[r2SCAN+rVV10 and r2SCAN] ZrSnTe4 in No. 36: m_pol (holes) = 0.44 mₑ
[r2SCAN] B2AsP in No. 122: m_pol (holes) = 0.34 mₑ